## Fe6BSi2 (space group P31m, #157), neutral Va(Si) defect, simulation box of 27 atoms
r2SCAN results
density of states within about 0.4 eV of the Fermi level: 0.473 states/eV per atom
spin polarisation near the Fermi level: -53.31 %
net spin moment of the cell: 42.29 μB
largest spin moment on one atom: 2.726 μB

## LaAgAl4Ge2(10-10) surface (space group R-3m, #166), 6.1 Å thick layer
HSE06 results
remark: doubtful
density of states within about 0.2 eV of the Fermi level: 0.237 states/eV per atom

## Li2CuAgO4 (space group Pmm2, #25)
r2SCAN results
formation energy: -0.90 eV per atom

## Ca3Bi2Sb (space group P63/mcm), Ti substituting for Ca, 5.56% Ti
HSE06 results
computed gap between filled and empty levels: 0.000 eV

## SrThBr6 (space group Pmma, #51), 2D sheet, 1-layer
r²SCAN+D3(BJ) results
computed band gap: 2.87 eV

## Sn2AsTe (space group R3m), (11-20) surface, 4.1 Å film
r²SCAN+rVV10 results
work function: 4.77 eV

## Sc2Rh4Pt2B (space group I4/mmm, #139), C(B) defect, 1 out of 4
r2SCAN results
lattice constant a: 5.691 Å
lattice constant c: 7.958 Å
mean distance from the doped site to its 6 nearest neighbours: 2.037 Å
change in volume per atom: -0.183 %

## Ti4NbMo3C4 (space group R3m), neutral Ti-on-Mo antisite, 24-atom cell, from the pure elements
PBEsol results
formation energy: -0.92 eV

## V2MoFe (space group Fm-3m), (110) surface, 4.1 Å film
HSE06 results
remark: doubtful: it includes the strain energy of another functional's geometry
surface energy: 3.08 J/m²

## MgZn4CdHg4Se4Te6 (space group P1, #1)
PET-MAD-S 1.6+D3(BJ) (machine-learned potential) results
formation energy: -0.51 eV per atom

## Cs2K2CdP2(11-20) surface (space group R-3m, #166), 11.5 Å thick layer
r2SCAN results
ionization energy: 2.54 eV

## Y2Pt2Sn (space group P4/mbm, #127), Fe(Pt) defect, 1 out of 12
r2SCAN results
density of states within about 0.4 eV of the Fermi level: 0.554 states/eV per atom
net spin moment of the cell: 0.000 μB
largest spin moment on one atom: 0.000 μB

## Ti2CrIr (space group Fm-3m, #225), Ag(Ir) defect, 1 out of 8
PBEsol results
lattice constant a: 6.076 Å
mean distance from the doped site to its 8 nearest neighbours: 2.693 Å
change in volume per atom: 0.704 %

## PbZrO3 (space group P2_1/c, #14), neutral O(i) defect, simulation box of 40 atoms
r2SCAN results
computed widest gap near the Fermi level: 1.875 eV
computed gap between filled and empty levels: 1.875 eV

## Pt6Ni5P(001) surface (space group Immm, #71), 5.7 Å thick layer
r2SCAN results
surface energy: 2.28 J/m²

## NiBi2O6 (space group P4_2/mnm, #136), S(O) defect (next to 1 Ni), 1 out of 24
PBEsol results
remark: doubtful: the cell isn't fully relaxed
density of states within about 0.4 eV of the Fermi level: 0.382 states/eV per atom
spin polarisation near the Fermi level: 12.14 %
net spin moment of the cell: 3.377 μB
largest spin moment on one atom: 0.947 μB

## PtPd4Bi, slab cut parallel to the (010) plane, thickness ≈ 8 Å, indices referred to the ordered cell, Au substituted for the outermost Pd
HSE06 results
computed band gap: 0.00 eV

## CaPd4In2 (space group P42/mnm), (100) surface, 11.7 Å film
r²SCAN+rVV10 results
surface energy: 1.30 J/m²

## MgCdZnO3 (space group P6_3mc, #186), neutral Va(Cd) defect, simulation box of 48 atoms
r2SCAN results
remark: doubtful: the moment doesn't fit the electron count, so bands are partly filled on this k-mesh
computed widest gap near the Fermi level: 0.865 eV
computed gap between filled and empty levels: 0.000 eV

## Nb2Pd(100) surface (space group I4/mcm, #140), 9.5 Å thick layer
PBEsol results
work function: 4.29 eV

## Zr3Ta2C5 (space group C2/m), (100) surface, 18.7 Å film
r2SCAN results
work function: 4.64 eV

## In4P3Sb, slab cut parallel to the (11-20) plane, thickness ≈ 11 Å, indexed as {110} in the underlying cubic cell, As substituted for the outermost Sb
HSE12s results
electron affinity: 4.03 eV

## NbNiSi (space group Pnma, #62)
BEEF-vdW results
remark: doubtful: it includes the strain energy of another functional's geometry
formation energy: -0.71 eV per atom

## Y2Sc4AsS5 (space group P1)
r2SCAN results
transverse speed of sound in a polycrystal: 3.642 km/s
elastic Debye temperature: 448.5 K

## Nb3Al2C(001) surface (space group P4_132, #213), 8.8 Å thick layer
r2SCAN results
work function: 3.92 eV

## PdS(11-20) surface (space group P6_3/mmc, #194), 9.0 Å thick layer
r2SCAN results
density of states within about 0.2 eV of the Fermi level: 0.532 states/eV per atom

## ferroelectric LiNbO3, Re(Nb) defect, 1 out of 8
r2SCAN results
net spin moment of the cell: 2 μB

## ZrTaIr2Si2 (space group P2_1/m, #11)
r²SCAN+D3(BJ)-ATM+SOC results
density of states within about 0.4 eV of the Fermi level: 0.445 states/eV per atom

## CsCl-type RuAl, Hf(Al) defect, 1 out of 16
LAK results
density of states within about 0.4 eV of the Fermi level: 0.712 states/eV per atom

## Cd5HgS3Se3 (space group Cm, #8), neutral Hg(Cd) defect (site 2 of 5), simulation box of 36 atoms
HSE06 results
mean outward shift of the defect site's first shell of neighbours: 0.014 Å
largest shift of a host atom: 0.021 Å

## CaMnF6(010) surface (space group C2/m, #12), 5.7 Å thick layer
PBEsol+DMFT results
largest lasting moment of a d shell in the paramagnet: 2.936 μB
largest instantaneous moment of a d shell: 3.088 μB

## K3Na3Bi2 (space group P3m1, #156), Cs(K) defect (next to 4 Bi, 1 K and 6 Na), 1 out of 12
PET-OMAD-S (machine-learned potential) results
substitution energy: 0.25 eV